Calculated properties

When Zr(MeCp)(CH3) adsorbed on Al-terminated D023-ZrAl3(110) is calculated with r²SCAN+rVV10//rev-vdW-DF2 (remark: the same calculation in rev-vdW-DF2 missed its lab check), the formation energy relative to Zr(s), CH₄(g) and H₂(g) is 4.79 eV.
We ran HSE on interstitial H near the Ge(001)/Al₂O₃ interface (1.8 Å into the amorphous Al2O3 from interface 1, the upper (001) face of Ge against Al2O3, bonded to 1 O at charge +1, bonded to 1 O at charge -1, Fermi level at the VBM of Ge, against H2 molecules) (remark: one site in one model; the H stays a proton, with its electrons on the stack's own atoms; not checked against measurements) and found that its defect formation energy E_f for q = -1 is 0.19 eV.
We ran HSE on nitrogen substituting for oxygen near the interface of amorphous Al₂O₃ on amorphous In₃GaZn₂O₈ (0.1 Å into the amorphous In3GaZn2O8 from interface 1, at a site bonded to 1 Al + 1 Ga + 1 In, Fermi level at the VBM of amorphous In3GaZn2O8, against N2 molecules and O2 molecules) (remark: one site in one model; includes a wider rearrangement of the stack; an unsure charge correction; its depth differs with its charge; not checked against measurements) and found that its defect formation energy E_f for q = +3 is -1.88 eV.
We ran DD-PBE0 on F_O in amorphous Ga-Zn oxide (Ga:Zn = 5:1) (O site originally coordinated by two Ga (1.81, 1.92 Å) and one Zn (2.02 Å), Fermi level at the CBM, referenced to ½F₂ and ½O₂) (remark: a learned potential made the glass; not checked against measurements; one site in one model) and found that its E^f (q = +1) is 0.12 eV.
When N(CH₃)₂-precovered (3.9 nm⁻²), Si-terminated TaSi₂(101̄2) with adsorbed SiH₃SiH₂SiH₂ (surface cell area 1.53 nm²) is calculated with RPBE//rev-vdW-DF2 (remark: the same calculation in rev-vdW-DF2 missed its lab check on clean surfaces; the surface itself rearranges; the layer rearranges into a higher form than its reference, and a lower one may exist; an adsorbed state may be short-lived), the formation energy relative to SiH₄(g) and H₂(g) is 1.58 eV and the change in adsorbate binding energy from the clean surface (positive = weakened, negative = strengthened) is 1.96 eV.
When interstitial O near the interface of Hf₀.₅Zr₀.₅O₂/SiO₂ on Si(001) (3.3 Å into the amorphous Hf0.5Zr0.5O2 from interface 3, the second interface of SiO2 with Hf0.5Zr0.5O2, bonded to 1 Hf + 2 Zr at charge -2, Fermi level at the VBM of Si, against O2 molecules) is calculated with HSE (remark: one site in one model; includes a wider rearrangement of the stack; the defect moves or rebonds away from this site; not converged with the cell's size; not checked against measurements), the defect formation energy E_f for q = -2 is -2.49 eV.
We ran HISS on Cl_O in amorphous In-Ga oxide (In:Ga = 1:5) (on a threefold O site with Ga neighbors at 1.87, 1.91 and 1.92 Å in the pristine host, Fermi energy at the conduction band edge, with respect to ½Cl₂ and ½O₂) (remark: a learned potential made the glass; not checked against measurements; one site in one model; includes a lasting rearrangement of the glass) and found that its E^f (q = +1) is 2.74 eV.
When Rh(PF₃)₂ on Rh(100) is calculated with RPBE//rev-vdW-DF2 (remark: the same calculation in rev-vdW-DF2 missed its lab check; a ligand is bound by another atom than usual), the E_form using solid Rh and HF, PH₃ and H₂ gases as references is -3.24 eV.
When CH₃N(CH₃)CH₂CH₂N on the Al-terminated (101̄1) surface of Ni₂Al₃ is calculated with rev-vdW-DF2 (remark: this method missed its lab check), the energy of formation from CH₄(g), NH₃(g) and H₂(g) is 1.75 eV.
When an O vacancy near the interface of HfO2/SiO2 on Si(110) (0.3 Å into the amorphous SiO2 from interface 2, the first interface of SiO2 with HfO2, at a site bonded to 1 Hf + 1 Si, Fermi level at the VBM of Si, against O2 molecules) is calculated with HISS (remark: one site in one model; not checked against measurements), the defect formation energy E_f for q = 0 is 5.79 eV.
We ran rev-vdW-DF2 on an adsorbed oxygen atom on a ruthenium (101̄5) surface already bearing 1.8 acetylacetonate groups per square nanometer (1.69 nm² cell, acac: acetylacetonate) (remark: this method missed its lab check on clean surfaces) and found that its formation energy relative to H₂O(g) and H₂(g) is -1.04 eV.
When CF₃CCHC(CF₃)O adsorbed on the Al/Cu-terminated (101) surface of θ-CuAl₂ is calculated with r²SCAN+rVV10//rev-vdW-DF2 (remark: the same calculation in rev-vdW-DF2 missed its lab check), the ΔE_form (ref. H₂O(g), CH₄(g), HF(g), H₂(g)) is 8.46 eV.